Computed values

Q: What does DFT-LDA give for Pb2C (Imma)?
A: The density of electronic states g(E) within roughly 0.2 eV on either side of the Fermi level is 0.411 states/eV per atom.